{"formula": "(10-11) Nb3O surface", "sg": "R-3c, rhombohedral", "xc": "DFT (r2SCAN)", "work function Φ [eV]": 3.63}
{"formula": "Au2Tm", "sg": "I4/mmm, tetragonal", "xc": "DFT (r2SCAN)", "mean imaginary relative permittivity ε″ due to interband transitions in the 800–2500 nm range": 10.4, "average 700–1350 nm optical absorption per particle volume for a small spherical nanoparticle in water [μm² per μm³]": 7.1, "average 400–700 nm optical absorption per particle volume for a small spherical nanoparticle in water [μm² per μm³]": 18.3}
{"formula": "V4Ga2O9", "sg": "P-3c1, trigonal", "xc": "r²SCAN+rVV10", "enthalpy of formation [eV/atom]": -2.48}
{"formula": "Ag3P11", "sg": "Cm", "xc": "hybrid DFT (HSE06)", "computed electronic band gap [eV]": 1.48}
{"formula": "Ru3Si7", "sg": "Im-3m, cubic", "case": "wavelength: 555, thickness: 200", "xc": "DFT-PBEsol", "lowest principal plasma energy [eV]": 2.94, "ratio of the second-largest to the largest principal plasma energy": 1, "optical reflectivity at a wavelength of 555 nm [%]": 30, "plasmonic quality factor −ε1/ε2 at 555 nm": 0.00, "L* colour parameter": 62.1, "a* (+ red, − green)": 2}
{"formula": "Sn4Ni3", "sg": "C2/m, monoclinic", "xc": "Meep, on r²SCAN", "extinction ratio of the wire grid at 193 nm [dB]": 13.9, "transmission of the wire grid at 193 nm [%]": 30}
{"formula": "SnBeP2", "sg": "I-42d, tetragonal", "xc": "DFT (r2SCAN)", "shear modulus G [GPa]": 55, "elastic modulus (E) [GPa]": 134}
{"formula": "aluminum monotelluride", "sg": "R3m, rhombohedral", "xc": "Boltzmann equation in r²SCAN+D4", "relative coherence contribution to the lattice thermal conductivity at 300 K (BTE, r2SCAN) [%]": 0.08, "isotropically averaged lattice contribution to the thermal conductivity at 300 K (vdW-corrected r2SCAN) [W/mK]": 17.2, "r2SCAN Boltzmann-equation mean phonon linewidth relative to frequency at 300 K [%]": 0.47, "worst-direction phonon thermal conductivity kph at 300 K (Boltzmann transport, r2SCAN) [W/mK]": 1.32, "max-to-min anisotropy ratio of the phonon thermal conductivity at 300 K from r²SCAN BTE calculations": 19.07}
{"formula": "Ag5Pd", "sg": "Cmmm, orthorhombic", "xc": "DFT (r2SCAN)", "volume per atom [A^3/atom]": 16.9}
{"formula": "tetragonal calcium titanate", "xc": "hybrid DFT (HSE06)", "computed minimum direct energy gap [eV]": 3.86, "experiment": "CaTiO3 (orthorhombic perovskite, Pnma): smallest direct gap = 3.5 eV (Gamma-Gamma, approximate)"}
{"formula": "TaZrN2", "sg": "P4/mmm, tetragonal", "xc": "DFT (r2SCAN)", "density [g/cc]": 11.05, "energy above the convex hull of competing phases [meV/atom]": 219, "cohesive energy (E_coh) [eV/atom]": 7.22, "total DOS at the Fermi energy [per eV per atom]": 0.39}
{"formula": "HoAu3Ga7", "sg": "R-3c", "xc": "DFT (r2SCAN)", "width of the energy window where the principal components of Re ε differ in sign [eV]": 0.00, "C*ab": 1, "L* colour parameter": 85, "a* (+ red, − green)": 0.00, "CIELAB b*": 1, "lowest principal plasma energy [eV]": 2.27}
{"formula": "Ba2NiO6H6", "sg": "P21/c, monoclinic", "xc": "derived from displacements and Berry phases for the dielectric response (r²SCAN+U)", "wavenumber of the lowest infrared-active vibration [cm^-1]": 85}
{"formula": "boron", "sg": "Pnnm, orthorhombic", "xc": "DFT (r2SCAN)", "density [g/cc]": 2.57, "energy above the convex hull of competing phases [meV/atom]": 29, "cohesive energy (E_coh) [eV/atom]": 6.16, "experiment": "density = 2.52 g/cm³ (γ (orthorhombic)); B (phase not stated): cohesive energy = 562.7 kJ/mol (atomisation enthalpy at 298 K)"}
{"formula": "GaCo2Zr2", "sg": "Immm, orthorhombic", "xc": "DFT (r2SCAN)", "shear modulus G [GPa]": 55, "elastic modulus (E) [GPa]": 147}
{"formula": "In3BiS6", "sg": "P21/m, monoclinic", "xc": "r²SCAN+rVV10", "density [g/cc]": 5.37, "energy above the convex hull of competing phases [meV/atom]": 25, "cohesive energy (E_coh) [eV/atom]": 3.57}